BaMnSnSe4 (Fdd2) by r²SCAN+rVV10 → magnitude of m_s(Mn) with SOC 4.27 Bohr magnetons
FeSnF4 (C2/c) by r²SCAN+U → magnitude of m_s(Fe) with SOC 3.43 Bohr magnetons